Simulation summary

Calculations on an unsupported (011) nanosheet comprising 8 cationic layers of orthorhombic Pca21-Hf<sub>0.5</sub>Zr<sub>0.5</sub>O<sub>2</sub> (polar axis c, Hf and Zr in alternate planes, with 2 × (F⁻ added on the positive face and O replaced by F on the negative face) per 37 Å² cell) with r2SCAN on r2SCAN+rVV10 geometries (remark: not checked against measurements; includes the effect of the field from its faces' net charge; the bare film is only metastable; it may have no barrier to the lower form; only metastable) yield an energy change from the bare film (per pair of charges put on the faces, taking up HF and giving off H2O, negative if favorable) of -2.583 eV.